Ag2Ga2Te3S (space group C2) was studied in DFT (r2SCAN), where its density equals 5.68 g/cm³, its energy above competing phases equals 21 meV/atom and its cohesive energy equals 3.03 eV/atom.
strontium sulfide (SrS2) (space group I4/mcm) was studied in DFT (r2SCAN), where its density equals 3.49 g/cm³, its energy above competing phases equals 22 meV/atom and its cohesive energy equals 4.19 eV/atom.
strontium zinc nitride (Sr2ZnN2) (space group I4/mmm) was studied in DFT (r2SCAN), where its density equals 4.70 g/cm³, its energy above competing phases equals -142 meV/atom and its cohesive energy equals 3.64 eV/atom.
Within r²SCAN+rVV10, platinum tin silicide (PtSnSi) (space group R-3m) is found to have a density of 9.68 g/cm³, an energy above competing phases of 27 meV/atom, a cohesive energy of 5.23 eV/atom and a states at Fermi level of 0.34 per eV per atom.
intermetallic Sc3Ag4Al4 (space group Immm) was studied in DFT (r2SCAN), where its density equals 5.54 g/cm³, its energy above competing phases equals 36 meV/atom, its cohesive energy equals 3.79 eV/atom and its states at Fermi level equals 0.51 per eV per atom.
Within r²SCAN+rVV10, Mo2SeS3 (space group P3m1) is found to have a density of 5.44 g/cm³, an energy above competing phases of 7 meV/atom and a cohesive energy of 4.91 eV/atom.
Within DFT (r2SCAN), intermetallic Ti4MnRu3 (space group P4/mmm) is found to have a density of 7.94 g/cm³, an energy above competing phases of 5 meV/atom, a cohesive energy of 5.77 eV/atom and a states at Fermi level of 0.33 per eV per atom.
Ti6PtGa (space group Pm-3) was studied in DFT (r2SCAN), where its density equals 7.16 g/cm³, its energy above competing phases equals 10 meV/atom, its cohesive energy equals 5.08 eV/atom and its states at Fermi level equals 1.07 per eV per atom.
intermetallic Mn3Pd7 (space group I4/mmm) was studied in DFT (r2SCAN), where its density equals 10.19 g/cm³, its energy above competing phases equals 13 meV/atom, its cohesive energy equals 4.24 eV/atom and its states at Fermi level equals 0.72 per eV per atom.
iron cobalt silicide (Fe2Co5Si) (space group P4/mmm) was studied in DFT (r2SCAN), where its density equals 8.14 g/cm³, its energy above competing phases equals 35 meV/atom, its cohesive energy equals 4.93 eV/atom and its states at Fermi level equals 0.69 per eV per atom.
intermetallic Hf2NbAl (space group Cmcm) was studied in DFT (r2SCAN), where its density equals 10.26 g/cm³, its energy above competing phases equals 25 meV/atom, its cohesive energy equals 5.93 eV/atom and its states at Fermi level equals 0.67 per eV per atom.
strontium calcium antimonide (SrCa2Sb2) (space group P-3m1) was studied in DFT (r2SCAN), where its density equals 3.74 g/cm³, its energy above competing phases equals -24 meV/atom and its cohesive energy equals 3.47 eV/atom.
SrAg2GeS4 (space group Ama2) was studied in DFT (r2SCAN), where its density equals 4.66 g/cm³, its energy above competing phases equals -20 meV/atom and its cohesive energy equals 3.79 eV/atom. As measured, SrAg2GeS4 (tetragonal, I-42m) has a density of 4.688 g/cm³ (calculated from X-ray cell).
Within DFT (r2SCAN), gallium aluminum nitride (Ga2AlN3) (space group Imm2) is found to have a density of 5.22 g/cm³, an energy above competing phases of 13 meV/atom and a cohesive energy of 4.91 eV/atom.
sodium niobium oxide (NaNbO2) (space group P63/mmc) was studied in DFT (r2SCAN), where its density equals 5.65 g/cm³, its energy above competing phases equals -90 meV/atom and its cohesive energy equals 5.76 eV/atom.
tin sulfide (Sn3S4) (space group C2/m) was studied in r²SCAN+rVV10, where its density equals 4.75 g/cm³, its energy above competing phases equals 90 meV/atom and its cohesive energy equals 3.68 eV/atom.
K3NaP2O6F2 (space group P-3m1) was studied in DFT (r2SCAN), where its density equals 2.67 g/cm³, its energy above competing phases equals -8 meV/atom and its cohesive energy equals 4.70 eV/atom.
Within DFT (r2SCAN), GaCr5Se8 (space group F-43m) is found to have a density of 5.34 g/cm³, an energy above competing phases of 6 meV/atom, a cohesive energy of 3.70 eV/atom and a states at Fermi level of 0.05 per eV per atom.
Within DFT (r2SCAN), lithium strontium nickel nitride (Li3Sr3Ni4N4) (space group Immm) is found to have a density of 4.08 g/cm³, an energy above competing phases of -23 meV/atom, a cohesive energy of 3.99 eV/atom and a states at Fermi level of 0.41 per eV per atom.
intermetallic Pu3Al (space group Pm-3m) was studied in DFT (r2SCAN), where its density equals 12.58 g/cm³, its energy above competing phases equals -125 meV/atom, its cohesive energy equals 3.65 eV/atom and its states at Fermi level equals 0.66 per eV per atom. In the lab, Pu3Al (SrPb3 type, P4/mmm) shows a density of 13.45 g/cm³ (X-ray diffraction).
ZrNbCu (space group P4/nmm) was studied in DFT (r2SCAN), where its density equals 7.83 g/cm³, its energy above competing phases equals 34 meV/atom, its cohesive energy equals 5.41 eV/atom and its states at Fermi level equals 0.84 per eV per atom.
Within r²SCAN+rVV10, antifluorite Na2Se is found to have a density of 2.70 g/cm³, an energy above competing phases of -229 meV/atom and a cohesive energy of 2.91 eV/atom. Measurements on it find a density of 2.625 g/cm³ (283 K) and a cohesive energy of 2.72 eV per atom (heats of formation).
GaTeCl (space group Pnnm) was studied in r²SCAN+rVV10, where its density equals 4.49 g/cm³, its energy above competing phases equals -52 meV/atom and its cohesive energy equals 3.16 eV/atom. Measurements on GaTeCl (phase not stated) find a density of 4.17 g/cm³.
Rb6O2Te (space group P4/mmm) was studied in DFT (r2SCAN), where its density equals 3.15 g/cm³, its energy above competing phases equals 56 meV/atom and its cohesive energy equals 2.45 eV/atom.